Calculated properties

Formula & Space group & System & Method & Remark & Result \\
\hline
CaN6 & Fddd & -2.4% biaxial strain in the (100) plane & LDA & doubtful & hole mass (harmonic mean over directions) 4.259 m_e \\
HgMg$_{3}$S$_{2}$Te$_{2}$ & R3m & - & PBEsol & doubtful: the gap is so narrow that the bands may be inverted & hole mass (harmonic mean over directions) 0.147 m_e \\
C$_{4}$S$_{6}$ & P2$_{1}$/c & - & PBEsol & - & hole mass (harmonic mean over directions) 1.800 m_e \\
Sc$_{5}$In$_{2}$N$_{7}$ & C2/m & C2/m ordered phase, 38% dissimilar pairs & PBEsol & - & hole mass (harmonic mean over directions) 0.851 m_e \\
ZrP$_{2}$O$_{6}$Cl$_{2}$ & P$\bar{3}$m1 & - & HSE06+D3(BJ) & doubtful & hole mass (harmonic mean over directions) 4.935 m_e \\
C$_{2}$Cl$_{3}$N & Cmc2$_{1}$ & P = 3 GPa & LDA & - & hole mass (harmonic mean over directions) 1.469 m_e \\
epsilon-TeI$_{4}$ & - & (001) in-plane biaxial strain of +2.4% & rev-vdW-DF2 & - & hole mass (harmonic mean over directions) 1.458 m_e; energy relative to the unstrained cell 2.739 meV/atom; mean in-plane stress, positive in tension 0.429 GPa \\
C$_{2}$H$_{6}$Hg$_{2}$O$_{6}$S$_{2}$ & C2/c & P = 3 GPa & MS0 & doubtful & hole mass (harmonic mean over directions) 1.750 m_e \\
Cs4ZnCdSb2H2 & Pm & -0.5% uniaxial strain along [001] & r2SCAN & doubtful & hole mass (harmonic mean over directions) 0.412 m_e \\
In4Ga2Se5S & P3m1 & - & r2SCAN+D3(BJ) & - & hole mass (harmonic mean over directions) 0.262 m_e \\
CuCd$_{2}$GaS$_{4}$ & Pmn2$_{1}$ & - & LDA & - & hole mass (harmonic mean over directions) 0.418 m_e \\
Y6ScInN8 & P2/m & -0.8% uniaxial strain along [100] & PBEsol & - & hole mass (harmonic mean over directions) 0.453 m_e; energy relative to the unstrained cell 0.806 meV/atom; uniaxial stress, positive in tension -2.279 GPa \\
AgC2N3 & Pnma & +2.4% biaxial strain in the (100) plane, other dimensions held & r2SCAN & doubtful & hole mass (harmonic mean over directions) 1.233 m_e \\
CdZnGeSe$_{4}$ & I$\bar{4}$ & (001) in-plane biaxial strain of -4.5% & LDA & doubtful & hole mass (harmonic mean over directions) 0.499 m_e \\
Cs2PdS2 & Cmc21 & - & r2SCAN & - & hole mass (harmonic mean over directions) 1.456 m_e \\
NiPt$_{3}$O$_{8}$ & P$\bar{3}$m1 & (0001) plane strained biaxially by +2.25%, remaining dimensions unchanged & rev-vdW-DF2 & - & hole mass (harmonic mean over directions) 2.855 m_e; energy relative to the unstrained cell 13.98 meV/atom; mean in-plane stress, positive in tension 8.902 GPa \\